Simulation summary

InZr2(PO4)3 [R-3c]
functional: DFT-r2SCAN
m* of holes parallel to the (001) plane: 20 mₑ
effective mass of holes in the c direction: 6.3 mₑ

Cl2 Fr2 Hg1 I2 [P2$_{1}$/m]
functional: r2SCAN+rVV10
energy above the convex hull: 0.0 meV/atom
density ρ: 5.49 g/cm3
spin-orbit-corrected formation energy per atom: -1.449 eV atom⁻¹

Cr1 Pd3 Se4 [P$\bar{4}$3m]
functional: DFT-r2SCAN
net magnetic moment μ: 0.00 μB/atom

Co4 Fe3 Ir1 [P4/mmm]
functional: DFT-r2SCAN
net magnetic moment μ: 2.18 μB/atom

LaCrGe3 [P63/mmc]
functional: DFT-r2SCAN
occupation n_5d per La atom: 2.2
occupied La 5d band center relative to the Fermi level: -3.69 eV
occupation n_4f per La atom: 0.2
occupied La 4f band center relative to the Fermi level: -1.89 eV
occupation n_3d per Cr atom: 5.1
occupied Cr 3d band center relative to the Fermi level: -2.37 eV

dilithium 4,4'-biphenyldicarboxylate (C$_{14}$H$_{8}$Li$_{2}$O$_{4}$)
functional: DFT-HSE06
calculated min. direct gap: 3.70 eV
calculated electronic band gap E$_{g}$ with SOC included: 3.57 eV

Al7 Y3 Zn2 [R$\bar{3}$m]
functional: DFT-r2SCAN
ρλ figure of merit along the worst transport axis: 29.6 ×10⁻¹⁶ Ω m²

Ir1 Pt1 Zr2 [Amm2]
functional: DFT-r2SCAN
occupation n_4d per Zr atom: 2.9
occupied Zr 4d band center relative to the Fermi level: -2.69 eV
occupation n_5d per Ir atom: 8.0
occupied Ir 5d band center relative to the Fermi level: -2.91 eV
occupation n_5d per Pt atom: 8.9
occupied Pt 5d band center relative to the Fermi level: -3.98 eV